First-principles data

Within r2SCAN, a Zn atom (bonded to 4 O; 3.51 Å from the defect) at interstitial H (charge -1; as H on metal; nearest metals Zn at 1.6 Å, Zn at 1.8 Å, In at 2.9 Å, Zn at 3.0 Å and In at 3.3 Å) in amorphous phase of In-Ga-Zn-O with 1:1:4 cation stoichiometry (remark: such values missed their lab check; a learned potential made the glass; usually not the lowest form at this charge) is found to have a zinc-67 quadrupolar coupling C_Q of 19.8 MHz and an electric field gradient asymmetry parameter of 0.37.

A Ga atom (neighbours O at 1.89, 1.93, 1.99, 2.03, 2.05 and 2.11 Å; nearest metal Ga at 2.86 Å; 4.51 Å from the defect) at an O vacancy (charge +1; the missing O was bonded to 2 Ga and 1 Zn; nearest metals Ga at 1.7 Å, Ga at 1.8 Å, Zn at 2.0 Å, In at 3.7 Å and Zn at 3.8 Å) in amorphous InGaZnO4 (a-InGaZnO4) was studied in r2SCAN (remark: a learned potential made the glass; this form is never the stable one in HSE06), where its s-like net spin within the atom's PAW radius equals 0.002 electrons, its p component of the local spin magnetization in the PAW sphere equals 0.001 electrons and its d-orbital spin population in the atom's PAW sphere equals 0.001 electrons.

Within scalar-relativistic PBE0, a pair of neutral W atoms in vacuum (lowest electronic state found, relative to the separated-atom limit) (remark: not checked against measurements) is found to have an interatomic potential energy U(r) at r = 1 Å of 263.1 eV.

Within r2SCAN, an In atom (bonded to 5 O at 2.11 to 2.22 Å) in amorphous phase of In-Ga-Zn-O with 2:1:1 cation stoichiometry (quenched sample no. 1, free of defects) (remark: such values missed their lab check, which had only other elements; a learned potential made the glass) is found to have a ¹¹⁵In C_Q of 254 MHz and an electric field gradient asymmetry parameter of 0.34.

B-doped, O-deficient anatase TiO2 (2 B_Ti + 1 V_O in 16 f.u.) (lowest-energy config. found, stress σ = 0) was studied in PBEsol (remark: the same calculation in r2SCAN+rVV10 missed its lab check; these methods wrongly put other TiO2 phases below rutile), where its E_rel (rutile reference) equals -20.4 meV per formula unit.

Within r²SCAN+rVV10, a polar o-phase (Pca21) HfO2 (100) film with 6 layers of metal ions and vacuum on both sides (c as the polar axis, uptake of 4 H2O per surface in a 25 Å² cell) (remark: not checked against measurements) is found to have a ratio of mid-film to bulk polar displacement along the bulk polar direction of 100 %, a magnitude of the in-plane relative cation–anion displacement in the middle of the slab of 0.289 Å and an absolute value of the out-of-plane polar displacement u_OOP (cations relative to anions, slab centre) of 0.000 Å.

Within r2SCAN, an O atom (bonded to 1 Ga and 2 Zn at 1.84 to 2.09 Å) in amorphous In-Ga-Zn oxide (In:Ga:Zn = 2:1:3) (defect-free, quenched sample 2) (remark: such values missed their lab check; a learned potential made the glass) is found to have a ¹⁷O NMR quadrupolar coupling parameter C_Q of -3.46 MHz and an electric field gradient asymmetry parameter of 0.47.

Within r²SCAN+rVV10 + harmonic transition-state theory on rescaled r²SCAN geometries and vibrations, C migration by the interstitial mechanism in Ti2N in P42/mnm (at rest C takes a site of N and pushes that atom out, in the fastest direction, along [001], under 1 bar each of CH4 and H2, as if the solution stayed dilute and no compound formed) (remark: not checked against measurements; the lowest interstitial has a host atom off its site, which may take a high barrier to reach; in the undisturbed crystal it would dissolve less, bind to vacancies much more strongly and perhaps move faster; reaching this path from the most stable site may cost more; beyond the dilute limit, so only a formal value) is found to have a log10 permeability in atoms/(m·s) at 100 °C of 13.0, a log10 permeability in atoms/(m·s) at 400 °C of 19.4 and a log10 permeability in atoms/(m·s) at 800 °C of 22.6.